First-principles data

We ran TASK on ZnCuPdSr (R3m, #160) and found that its density of electronic states g(E) within roughly 0.2 eV on either side of the Fermi level is 0.320 states/eV per atom and its average Fermi velocity is 7.676 10⁵ m/s.
When Ir7Pd2 (P-62m) is calculated with GGA-PBEsol, the density of electronic states g(E) within roughly 0.2 eV on either side of the Fermi level is 1.302 states/eV per atom, the Hill shear modulus is 86.58 GPa, the Young's modulus (Voigt–Reuss–Hill average) is 238.8 GPa, the elastic stiffness c11 is 455.8 GPa, the elastic stiffness c12 is 338.2 GPa and the elastic stiffness c13 is 189.3 GPa.
We ran r²SCAN on Ni6FeHf (P4/mmm, #123) and found that its density of electronic states g(E) within roughly 0.2 eV on either side of the Fermi level is 0.530 states/eV per atom, its DOS spin polarization near E_F is -64.50 % and its maximum local spin moment is 3.269 μB.
We ran optB88-vdW on AlIn3N2As2 (Cm, #8) and found that its density of electronic states g(E) within roughly 0.2 eV on either side of the Fermi level is 0.135 states/eV per atom.
We ran TASK on TiSnPtTe6 (R3) and found that its density of electronic states g(E) within roughly 0.2 eV on either side of the Fermi level is 0.493 states/eV per atom.
When Sn2CdCa4 (R-3m, #166) (under 8 GPa) is calculated with r²SCAN, the density of electronic states g(E) within roughly 0.2 eV on either side of the Fermi level is 0.249 states/eV per atom.
We ran SOGGA on Au5Pt (P-62m, #189) (uniaxially strained by -1% along [1-100]) and found that its density of electronic states g(E) within roughly 0.2 eV on either side of the Fermi level is 0.342 states/eV per atom.
We ran r²SCAN on Re2GaC (C2/m) and found that its density of electronic states g(E) within roughly 0.2 eV on either side of the Fermi level is 0.519 states/eV per atom and its energy difference ΔE with respect to the P63/mmc phase is -25.27 meV/atom.
When Al3Co2Fe3 (R3m, #160) (under 6 GPa) is calculated with BEEF-vdW, the density of electronic states g(E) within roughly 0.2 eV on either side of the Fermi level is 0.625 states/eV per atom, the DOS spin polarization near E_F is 28.52 % and the maximum local spin moment is 2.406 μB.
We ran TPSS on Hf3SSe2Te3 (P3m1, #156) and found that its density of electronic states g(E) within roughly 0.2 eV on either side of the Fermi level is 0.204 states/eV per atom.
When In3As2Sb (Immm, #71) (+3% (001) biaxial strain, out-of-plane dimension fixed) is calculated with HISS, the density of electronic states g(E) within roughly 0.2 eV on either side of the Fermi level is 0.481 states/eV per atom, the strain energy is 19.04 meV/atom and the direction-averaged in-plane stress σ_ip (positive for tension) is 3.818 GPa.
When Mo2Ir (Cmcm) is calculated with GGA-PBEsol, the density of electronic states g(E) within roughly 0.2 eV on either side of the Fermi level is 0.876 states/eV per atom.
When InSbSeTe2 (C2, #5) is calculated with r²SCAN, the density of electronic states g(E) within roughly 0.2 eV on either side of the Fermi level is 0.088 states/eV per atom.
We ran r2SCAN+SOC on HgTi (P4/nmm, #129) and found that its density of electronic states g(E) within roughly 0.2 eV on either side of the Fermi level is 0.710 states/eV per atom, its maximum local spin moment is 0.429 μB and its largest magnitude of the atomic orbital moment μ_L is 0.007 μB.
We ran r2SCAN-L on A15 PtNb3 and found that its density of electronic states g(E) within roughly 0.2 eV on either side of the Fermi level is 1.329 states/eV per atom.
We ran WC on Cd3SbBr3 (Pm-3m, #221) and found that its density of electronic states g(E) within roughly 0.2 eV on either side of the Fermi level is 0.173 states/eV per atom.
When Ru5CoNi2 (I4/mmm) (at 8 GPa) is calculated with GGA-PBEsol, the density of electronic states g(E) within roughly 0.2 eV on either side of the Fermi level is 1.114 states/eV per atom, the DOS spin polarization near E_F is -4.32 % and the maximum local spin moment is 1.201 μB.
When TiSe2 (R-3m, #166) is calculated with TM, the density of electronic states g(E) within roughly 0.2 eV on either side of the Fermi level is 0.266 states/eV per atom.
When Cr3Au5 (Cmmm) is calculated with GGA-PBEsol (remark: not the ground state), the density of electronic states g(E) within roughly 0.2 eV on either side of the Fermi level is 0.799 states/eV per atom, the DOS spin polarization near E_F is 45.22 % and the maximum local spin moment is 3.680 μB.
When BaSbAs2 (C2/m) (at 2 GPa) is calculated with SG4, the density of electronic states g(E) within roughly 0.2 eV on either side of the Fermi level is 0.169 states/eV per atom.
We ran GGA-PBEsol on CuPt4Mn3 (P4/mmm, #123) (remark: not the ground state) and found that its density of electronic states g(E) within roughly 0.2 eV on either side of the Fermi level is 0.776 states/eV per atom, its DOS spin polarization near E_F is 16.12 % and its maximum local spin moment is 3.701 μB.
When SrCuPb (P63/mmc) (on the lattice of SrCuGe) is calculated with GGA-PBEsol, the density of electronic states g(E) within roughly 0.2 eV on either side of the Fermi level is 0.633 states/eV per atom.
When RuCoIrTi (F-43m, #216) is calculated with r²SCAN, the density of electronic states g(E) within roughly 0.2 eV on either side of the Fermi level is 0.944 states/eV per atom, the average Fermi velocity is 2.911 10⁵ m/s, the DOS spin polarization near E_F is -26.22 % and the maximum local spin moment is 1.903 μB.
When Au5La (P6/mmm, #191) is calculated with LDA, the density of electronic states g(E) within roughly 0.2 eV on either side of the Fermi level is 0.480 states/eV per atom.